Compound & System & Theory & Remark & Gibbs free energy of the product complex relative to the separated reactants at 25 °C [kJ mol⁻¹] \\
\hline
aqueous cleavage of the Hf-O bond in Hf(OH)3-OY(OH)2(H2O) (cluster model of doped or mixed HfO2) by H2O2 with its O-O bond intact & 3 further explicit waters, etchant at 1 mol/L, a path on which the metal first binds the new group & r2SCAN-D4/SMD//B3LYP-D4 & this method missed its lab check; includes the metal's uptake of water; the metal may hold too few waters; forms with a further bridge, which can be much lower, were left out & -106.7 \\
oxidation by aqueous H2O2 plus F⁻ anion of the Si-Si back bond of Si(OH)2-Si on an edge of an H-capped Si10 cluster ((100) model) & 3 further explicit waters, etchant at 1 mol/L, its parts already together, multistep oxidation & r2SCAN-D4/SMD//B3LYP-D4 & this method missed its lab check & -506.8 \\
Ge-Ge bond cleavage in Ge(OH)F2-GeH3 (a cluster model of germanium) by OH⁻ in aqueous solution & 3 further explicit waters, etchant at 1 mol/L, associative path & LC-ωPBE-D3(BJ)/SMD//B3LYP-D4 & this method missed its lab check & -58.4 \\
hydrolytic Si–O bond cleavage in the hafnium silicate cluster SiF3-OHf(OH)3 with aqueous H3O⁺ as the acid & 3 further explicit waters, etchant at 1 mol/L, associative path & LC-ωPBE-D3(BJ)/SMD//B3LYP-D4 & this method missed its lab check; includes the metal's uptake of water; the metal may hold too few waters; forms with a further bridge, which can be much lower, were left out & -36.8 \\
aqueous-phase scission of the silicon–oxygen bond in Si(OH)2F-OSi(OH)3 (a molecular model for SiO2) by H3PO4 & 6 further explicit waters, etchant at 1 mol/L, associative path & LC-ωPBE-D3(BJ)/SMD//B3LYP-D4 & this method missed its lab check & 14.3 \\
Ge wet-etch step modeled by Ge-Ge cleavage of the Ge(GeH3)(OH)2-GeH3 cluster with F⁻(aq) & 2 further explicit waters, etchant at 1 mol/L, associative path & ωB97M-V/C-PCM//B3LYP-D4 & this method missed its lab check & 0.5 \\
the aqueous cleavage of the Ti-N bond of Ti(OH)3-NH2 (a cluster model of the oxidised surface of a nitride of Ti) by HF with H3O⁺ & 3 further explicit waters, etchant at 1 mol/L, its parts already together, a path on which the metal first binds the new group & LC-ωPBE-D3(BJ)/SMD//B3LYP-D4 & this method missed its lab check; includes the metal's uptake of water; the metal may hold too few waters & -93.4 \\
rupture of the Si–Si bond in Si(SiH3)2F-SiH3 (a cluster representing silicon) by hydrolysis in aqueous medium with H3PO4 as promoter & 3 further explicit waters, etchant at 1 mol/L, associative path & ωB97M-V/SMD//B3LYP-D4 & this method missed its lab check & -64.1 \\
aqueous-phase reaction of the HF2⁻ anion with the cyclic silicon nitride cluster Si(NH2)2NH(SiH2NH)3 that breaks the Si–N bond of Si(NH2)2-NH & 3 further explicit waters, etchant at 1 mol/L, associative path & PBE0-D3(BJ)/SMD//B3LYP-D4 & this method missed its lab check & -43.9 \\
the aqueous cleavage of the B-N bond of B(NH2)(OH)-NHB(NH2)2 (a cluster model of boron nitride) by HF & 3 further explicit waters, etchant at 1 mol/L, associative path & ωB97M-V/SMD//B3LYP-D4 & this method missed its lab check & -54.7 \\
In silicate In-O scission by HF with H3O⁺ (aqueous, cluster model In(OH)2(H2O)-OSi(OH)3) & 3 further explicit waters, etchant at 1 mol/L, its parts already together, a path on which the metal first binds the new group & PBE0-D3(BJ)/SMD//B3LYP-D4 & this method missed its lab check; includes the metal's uptake of water; the metal may hold too few waters; forms with a further bridge, which can be much lower, were left out & -83.3 \\
aqueous Ge(OH)3-OSiH3 + HF reaction (Ge–O cleavage, SiGe oxide cluster model) & no further explicit waters, etchant at 1 mol/L, associative path & DLPNO-CCSD(T)/CBS//B3LYP-D4 plus ωB97M-V/SMD solvation & this method missed its lab check & 8.9 \\
reaction Si(OH)3-OGa(OH)2(H2O) + HF (aqueous Si–O cleavage, Ga silicate cluster model) & 3 further explicit waters, etchant at 1 mol/L, associative path & PBE0-D3(BJ)/SMD//B3LYP-D4 & this method missed its lab check; includes the metal's uptake of water; the metal may hold too few waters; forms with a further bridge, which can be much lower, were left out & -11.3 \\
aqueous cleavage of the B-O bond of B(OH)2-OPO(OH)2 (a cluster model of borophosphosilicate glass) by H3PO4 & 3 further explicit waters, etchant at 1 mol/L, associative path & r2SCAN-D4/SMD//B3LYP-D4 & this method missed its lab check & -14.2 \\
H3O⁺-mediated Ge–O bond hydrolysis in Ge(OH)–OGeOH (GeO cluster model) in aqueous solution & 3 further explicit waters, etchant at 1 mol/L, associative path & LC-ωPBE-D3(BJ)/SMD//B3LYP-D4 & this method missed its lab check & -3.7 \\
wet-etch step in which aqueous OH⁻ breaks the Ge-Si bond of the SiGe cluster model Ge(SiH3)(OH)2-SiH3 & no further explicit waters, etchant at 1 mol/L, associative path & ωB97M-V/C-PCM//B3LYP-D4 & this method missed its lab check; with so few waters the separated reactants lie too high, so the etchant seems too reactive & -60.3 \\
the aqueous cleavage of the Si-N bond of Si(OSiH3)2(NH2)-NHSiH3 (a cluster model of silicon oxynitride) by two HF & 3 further explicit waters, etchant at 1 mol/L, its parts already together, associative path & PBE0-D3(BJ)/SMD//B3LYP-D4 & this method missed its lab check & -51.9 \\
the aqueous cleavage of the Si-H bond of SiH(NH2)2-H (a cluster model of hydrogen-rich nitride or polysilazane) by OH⁻ & 3 further explicit waters, etchant at 1 mol/L, associative path & PBE0-D3(BJ)/SMD//B3LYP-D4 & this method missed its lab check & -68.4 \\
the aqueous cleavage of the Si-Ge bond of SiH2(OH)-GeH3 (a cluster model of SiGe) by water (helped by NH3) & 3 further explicit waters, etchant at 1 mol/L, associative path & LC-ωPBE-D3(BJ)/SMD//B3LYP-D4 & this method missed its lab check & -57.0 \\
H2SO4-facilitated water attack on cluster-modeled SiO2 (SiF3-OSiH3) with Si-O bond rupture in an aqueous medium & 3 further explicit waters, etchant at 1 mol/L, its parts already together, associative path & ωB97M-V/SMD//B3LYP-D4 & this method missed its lab check & 32.8 \\
aqueous cleavage of the In-O bond of In(OH)2(H2O)-OZn(OH)(H2O)2 (a cluster model of an oxide of In, Ga, Zn or Sn, such as IGZO or ITO) by oxalic acid & 3 further explicit waters, etchant at 1 mol/L, a path on which the metal first binds the new group & LC-ωPBE-D3(BJ)/SMD//B3LYP-D4 & this method missed its lab check; a structure keeps a stray imaginary mode; includes the metal's uptake of water; the metal may hold too few waters; forms with a further bridge, which can be much lower, were left out & -91.0 \\
cleavage of the Si(OH)F-Si backbond by NH2O⁻ in water on an edge of the H-capped Si10 cage model of Si(100) & 3 further explicit waters, etchant at 1 mol/L, associative path & LC-ωPBE-D3(BJ)/SMD//B3LYP-D4 & this method missed its lab check & -94.2 \\
In(OH)2(H2O)-NH2 + Br2 reaction in water (In–N bond oxidation, cluster model of InN) & 3 further explicit waters, etchant at 1 mol/L, multistep oxidation & ωB97M-V/SMD//B3LYP-D4 & this method missed its lab check; includes the metal's uptake of water; the metal may hold too few waters & -66.2 \\
aqueous reaction ZrF3-OSi(OH)3 + HF (Zr–O cleavage, Zr silicate cluster model) & 3 further explicit waters, etchant at 1 mol/L, a path on which the metal first binds the new group & LC-ωPBE-D3(BJ)/SMD//B3LYP-D4 & this method missed its lab check; includes the metal's uptake of water; the metal may hold too few waters; forms with a further bridge, which can be much lower, were left out & -83.9 \\